Randomly distributed substitutional Al on Li sites in LiAl (space group Fd-3m) (Li-site fraction 12%, overall site fraction 6.2/100) was studied in GGA-PBEsol (remark: a cell changed shape, which a film might not allow), where its typical dNN(Li–Li) equals 2.78 Å, its typical nearest-neighbor distance from Li to Al equals 2.74 Å and its typical dNN(Al–Al) equals 2.75 Å.